* (110) silicon with a SiO<sub>2</sub> overlayer, Si dangling bond (backed by three Si, a centre of the Pb family) near the interface, 0.9 Å into the Si from interface 1, total charge 0, reaction: Si• + NH3 → Si-NH2 + H: HISS (remark: one path at one site in one model; the released atom ends up bonded, not free; an end point may not be fully relaxed; the path dips below its start; not checked against measurements) reaction energy, ΔE 0.21 eV
* an N dangling bond (backed by two Si) near the interface of Si3N4 on Si(001), 4.1 Å into the amorphous Si3N4 from interface 2, total charge 0, reaction: N• + H2 → N-H + H: RPBE (remark: one path at one site in one model; the start was held apart, and is no minimum; the H2 is bound to the site; the released atom ends up bonded, not free; a carrier stays in the bands, so the reacting atoms have another charge; not checked against measurements) reaction energy, ΔE -0.82 eV
* near-interface Si dangling bond backed by three Si, Al<sub>2</sub>O<sub>3</sub> on Si(001), 0.9 Å into the Si from interface 1, the upper (001) face of Si against Al2O3, total charge 0, reaction: Si-H + H2O → Si-OH + H2: r²SCAN (remark: one path at one site in one model; not checked against measurements) reaction energy, ΔE -0.31 eV
* a regular Zn-O bond near the interface of amorphous HfO2 on amorphous InGaZnO4, 0.4 Å into the amorphous HfO2 from interface 1, total charge 0, reaction: among the atoms of Zn-O + HF, a step that breaks Ga-O, Ga-O, Zn-O, Zn-O, O-H, Hf-O and Hf-O and forms Zn-O, O-H and Hf-O: HISS (remark: one path at one site in one model; not checked against measurements) reaction energy, ΔE -0.37 eV
* As dangling bond backed by one As atom, one Ga atom and one In atom near the Al<sub>2</sub>O<sub>3</sub> interface with the As-terminated (001) face of In<sub>0.5</sub>Ga<sub>0.5</sub>As, 1.4 Å into the In0.5Ga0.5As from interface 2, the lower As-terminated (001) face of In0.5Ga0.5As against Al2O3, total charge 0, reaction: among the atoms of As• + HF, a step that breaks As-H and forms As-H: HISS (remark: one path at one site in one model; the dangling bond's spin starts on another atom; the products have a lower arrangement; not checked against measurements) reaction energy, ΔE 0.02 eV
* dangling bond on an N atom bonded to three Al, near the Al<sub>2</sub>O<sub>3</sub>–Al<sub>0.25</sub>Ga<sub>0.75</sub>N(0001) interface, 1.1 Å into the Al0.25Ga0.75N from interface 2, the N face, (000-1), of Al0.25Ga0.75N against Al2O3, total charge 0, reaction: N• + H2 → N-H + H: HISS (remark: one path at one site in one model; the start was held apart, and is no minimum; the H2 is bound to the site; the released atom ends up bonded, not free; not checked against measurements) reaction energy, ΔE -0.75 eV
* near-interface Si dangling bond (back bonds: 2 Si, 1 O) in HfO<sub>2</sub> on Si(001), 0.4 Å into the Si from interface 1, the upper (001) face of Si against HfO2, total charge +1, reaction: among the atoms of Si-H + H in a bond of the channel, a step that breaks Si-H, Si-O and Si-H and forms Si-Si, Si-H, O-H and Hf-O: HISS (remark: one path at one site in one model; not checked against measurements) reaction energy, ΔE 0.89 eV
* non-defect O atom near the interface of a-InGaZn<sub>4</sub>O<sub>7</sub> with an a-Al<sub>2</sub>O<sub>3</sub> overlayer, 1.3 Å into the amorphous Al2O3 from interface 2, total charge +1, reaction: O-H → H on another O, sought towards the channel's middle: HSE06 (remark: one path at one site in one model; the reactants have a lower arrangement; the products have a lower arrangement; not checked against measurements) reaction energy, ΔE -0.09 eV
* dangling-bond center Ga2Al≡As• near the interface between Al<sub>2</sub>O<sub>3</sub> and an As-terminated GaAs(001) substrate, 1.0 Å into the GaAs from interface 2, the lower As-terminated (001) face of GaAs against Al2O3, total charge 0, reaction: among the atoms of As• + HF, a step that breaks As-H and Al-F and forms As-H and Al-F: HISS (remark: one path at one site in one model; the dangling bond's spin starts on another atom; an end point may not be fully relaxed; not checked against measurements) reaction energy, ΔE 1.17 eV
* a Si dangling bond (backed by three Si) near the interface of HfO2/SiO2 on Si(001), 0.6 Å into the Si from interface 4, the lower (001) face of Si against SiO2, total charge 0, reaction: Si• + H2 → Si-H + H: LC-ωPBE (remark: one path at one site in one model; the released atom ends up bonded, not free; an end point may not be fully relaxed; the path dips below its end; the same calculation in HSE06 missed its lab check) reaction energy, ΔE 0.43 eV
* an N vacancy near the interface of Si3N4 on the polar faces of GaN, 3.3 Å into the GaN from interface 2, the N face, (000-1), of GaN against Si3N4, total charge +2, reaction: H in the N vacancy → the vacancy + H on a nearby anion: HSE06 (remark: one path at one site in one model; not checked against measurements) reaction energy, ΔE -0.64 eV
* a C dangling bond (backed by three C, a C on a Si site of the top layer) near the interface of SiO2 on the polar faces of 4H-SiC (model 4), 0.9 Å into the 4H-SiC from interface 1, the Si face, (0001), of 4H-SiC against SiO2, total charge 0, reaction: C-H + HF → C-F + H2: r²SCAN (remark: one path at one site in one model; an end point may not be fully relaxed; not checked against measurements) reaction energy, ΔE 0.98 eV
* an Al dangling bond (backed by three N) near the interface of Si3N4 on the polar faces of Al0.25Ga0.75N, 0.7 Å into the Al0.25Ga0.75N from interface 1, the metal face, (0001), of Al0.25Ga0.75N against Si3N4, total charge 0, reaction: among the atoms of Al-H + HF, a step that breaks Al-H and N-H and forms H-H: r2SCAN+rVV10 (remark: one path at one site in one model; not checked against measurements) reaction energy, ΔE -0.17 eV
* dangling-bond center P2O≡In• near the interface between HfO<sub>2</sub> and an In-terminated InP(001) substrate, 0.9 Å into the InP from interface 2, the lower cation-terminated (001) face of InP against HfO2, total charge +1, reaction: In-H + H in a bond of the channel → bare In + H2: HISS (remark: one path at one site in one model; the bonds that change differ from those named; the reactants have a lower arrangement; the products have a lower arrangement; not checked against measurements) reaction energy, ΔE -0.79 eV
* an O vacancy near the interface of amorphous Al2O3 on amorphous In3GaZn2O8, 2.2 Å into the amorphous Al2O3 from interface 1, total charge +1, reaction: H in the O vacancy → the vacancy + H on a nearby anion: HSE06 (remark: one path at one site in one model; an end point may not be fully relaxed; the path dips below its start; the reactants have a lower arrangement; the products have a lower arrangement; not checked against measurements) reaction energy, ΔE 0.23 eV
* near-interface Ge dangling bond backed by three Ge, GeO<sub>2</sub> on Ge(001), 0.9 Å into the Ge from interface 1, total charge 0, reaction: Ge• + HF → Ge-F + H: RPBE (remark: one path at one site in one model; may include a change elsewhere in the stack; the end is hardly a minimum; not checked against measurements) reaction energy, ΔE 1.99 eV
* threefold-coordinated Si with back bonds to one Ge, one O and one Si near the interface of HfO<sub>2</sub>/SiO<sub>2</sub> on Si-strained Si<sub>0.75</sub>Ge<sub>0.25</sub>(001), 0.6 Å into the Si0.75Ge0.25 from interface 1, the upper (001) face of Si0.75Ge0.25 against SiO2, total charge 0, reaction: Si-F + H2O → Si-OH + HF: r²SCAN (remark: one path at one site in one model; not checked against measurements) reaction energy, ΔE 1.87 eV
* missing O atom near the interface of amorphous SiO<sub>2</sub> with amorphous InGaZnO<sub>4</sub>, atomistic model 2, 0.5 Å into the amorphous InGaZnO4 from interface 2, total charge 0, reaction: among the atoms of the O vacancy + H2, a step that breaks In-Si, Zn-O and H-H and forms In-O, In-O, In-O, In-H, Zn-O, Zn-O and Si-H: r2SCAN+rVV10 (remark: one path at one site in one model; not checked against measurements) reaction energy, ΔE -0.98 eV
* Si dangling bond back-bonded to three C atoms near the Al<sub>2</sub>O<sub>3</sub>/4H-SiC(0001) interface, 0.9 Å into the 4H-SiC from interface 1, the Si face, (0001), of 4H-SiC against Al2O3, total charge 0, reaction: Si• + H2 → Si-H + H: r²SCAN (remark: one path at one site in one model; the end was held apart, and is no minimum; the H2 is bound to the site; the same calculation in HSE06 missed its lab check) reaction energy, ΔE 0.23 eV
* a Ga dangling bond (backed by three N) near the interface of SiO2 on the polar faces of GaN, 0.7 Å into the GaN from interface 1, the Ga face, (0001), of GaN against SiO2, total charge 0, reaction: Ga• + H2 → Ga-H + H: HSE06 (remark: one path at one site in one model; the released atom ends up bonded, not free; the reactants have a lower arrangement; not checked against measurements) reaction energy, ΔE 0.14 eV
* regular In-O bonding site near the all-amorphous interface of Al<sub>2</sub>O<sub>3</sub> on InGaZnO<sub>4</sub>, 2.0 Å into the amorphous InGaZnO4 from interface 1, total charge 0, reaction: among the atoms of In-O + HF, a step that breaks In-O, In-O, In-O, In-O, Zn-O, O-Al and O-H and forms In-O, In-O, In-F, In-O, O-Al, O-Al and O-H: r²SCAN (remark: one path at one site in one model; not checked against measurements) reaction energy, ΔE -0.54 eV